{"compound": "intermetallic YPdIn", "space_group": "Pnma", "method": "r²SCAN", "lightness in the CIE L*a*b* color space": 79, "redness (a*)": 1, "b* value": 5, "CIELAB chroma": 5}
{"compound": "barium indium osmium oxide Ba2InOsO6", "space_group": "Fm-3m", "method": "HSE", "calculated minimum direct energy gap [eV]": 2.63}
{"compound": "C14H11N3O5", "space_group": "P-1", "method": "r2SCAN+rVV10 shifted to the HSE06 gap", "direct absorption edge (α = 1 μm⁻¹) [eV]": 2.92, "calculated offset of the absorption onset above the band gap [eV]": 0.07, "direct absorption edge (α = 10 μm⁻¹) [eV]": 2.92, "α_dir(589 nm) [per μm]": 0.00, "limiting efficiency of a 0.5-micrometre-thick solar cell based on the direct absorption spectrum [%]": 5.3}
{"compound": "strontium copper oxide SrCu3O4", "space_group": "Cmmm", "method": "r²SCAN", "bandgap pressure coefficient α_P [meV/GPa]": 1.0, "calculated change in band gap per unit volumetric strain [eV]": -0.07, "calculated dE_g^dir/d ln V [eV]": 0.06, "logarithmic volume derivative of the magnetic moment": 0.11, "bulk modulus B [GPa]": 69.7}
{"compound": "intermetallic Ni3CuZn2", "space_group": "P4/mmm", "method": "r²SCAN", "first-neighbor distance r(Ni–Cu) [Å]": 2.43, "first-neighbor distance r(Ni–Zn) [Å]": 2.44}
{"compound": "tungsten germanide WGe2", "space_group": "I4/mmm", "method": "r²SCAN", "remark": "metallic, and in good metals electrons carry most of the heat", "electronic thermal conductivity from the Wiedemann–Franz law at 300 K [W/m-K]": 27, "Pugh's ductility index (B/G)": 1.23, "speed of longitudinal sound waves [km/s]": 5.75, "transverse sound velocity [km/s]": 3.59, "average sound velocity [km/s]": 3.96, "T_D [K]": 477, "theoretical minimum κ_L [W/m-K]": 1.2}
{"compound": "strontium palladium germanide SrPdGe3", "space_group": "I4mm", "method": "r²SCAN", "main component V_zz of the EFG tensor at Sr [×10²¹ V/m²]": 1.43, "strontium electric field gradient (EFG) asymmetry parameter": 0.00, "absolute value of eQV_zz/h at the strontium nucleus [MHz]": 10.6, "maximum strontium nuclear quadrupole resonance (NQR) frequency [MHz]": 1.76}
{"compound": "lanthanum yttrium nitride LaY2N3", "space_group": "C2/m", "method": "r²SCAN", "mean Bader charge on lanthanum atoms [e]": 1.78, "mean Bader charge on yttrium atoms [e]": 1.98, "mean Bader charge on nitrogen atoms [e]": -1.91}